DFT results

Within DFT-r2SCAN, the 99Ru Mössbauer effect in CoGeO<sub>6</sub>Ru [P-31c] is found to have an isomer shift against Ru metal (Ru) of 0.18 mm/s, a quadrupole coupling (Ru) of 0.36 mm/s, a field gradient Vzz (Ru) of 4.61 ×10²¹ V/m² and a field gradient's asymmetry (Ru) of 0.00.